DFT results

HSE06 hybrid DFT gives GaLiMn₂O₄ [I4̄2m] (remark: not the ground state) a volume per atom of 12.3 A^3/atom.
r2SCAN+D3(BJ) predicts that Bi₂O₄Sr₃Te₂ [R3̄m] has a volume per atom of 21.7 A^3/atom.
r2SCAN meta-GGA predicts that SrS₃ (strontium trisulfide) [P4̄2₁m] has a directionally averaged hole effective mass (harmonic mean) of 1.360 m0.
BEEF-vdW gives InAl3P2Sb2 [Cm] a theoretical minimum vertical band gap of 0.999 eV.